When the gas-phase fragmentation of precursor ion IrH(CO)⁺ to product ion IrH⁺ and neutral CO is calculated with ωB97M-V//ωB97X-D3(BJ) (remark: not checked against measurements; includes a large, rough spin-orbit shift), the dissociation energy D_0 is 2.82 eV. We ran ωB97M-V//ωB97X-D3(BJ) on the gas-phase reaction HfF₂(NH₂)⁻ → HfF(NH₂) + F⁻ (remark: not checked against measurements; the spin-orbit correction may lower a closed shell slightly too much) and found that its dissociation energy D_0 is 4.10 eV. We ran ωB97M-V//ωB97X-D3(BJ) on the gas-phase dissociation ZnHEt⁺ → ZnEt⁺ + H (remark: not checked against measurements) and found that its dissociation energy D_0 is 1.53 eV. We ran ωB97M-V//ωB97X-D3(BJ) on the fragmentation of gaseous CuCl(NH₃)⁺ to Cu(NH₃)⁺ and a neutral Cl atom (remark: not checked against measurements; the double hybrid and the other functionals disagree) and found that its dissociation energy D_0 is 1.78 eV. We ran ωB97M-V//ωB97X-D3(BJ) on the gas-phase reaction SiCl₃(NH₂)⁻ → SiCl₃⁻ + NH₂ (remark: not checked against measurements) and found that its dissociation energy D_0 is 2.02 eV. We ran ωB97M-V//ωB97X-D3(BJ) on the dissociation of gaseous SiFClBrI⁺ into SiFClBr and I⁺ (remark: not checked against measurements) and found that its dissociation energy D_0 is 3.51 eV. We ran ωB97M-V//ωB97X-D3(BJ) on the gas-phase dissociation nPr⁻ → C2H5 + CH2⁻ (parent molecule: propyl radical) (remark: not checked against measurements; the ion is at best metastable) and found that its dissociation energy D_0 is 3.47 eV. We ran ωB97M-V//ωB97X-D3(BJ) on the gas-phase dissociation Mo(O)Et⁻ → MoEt + O⁻ (remark: not checked against measurements; a ground state's spin is unsure) and found that its dissociation energy D_0 is 5.60 eV.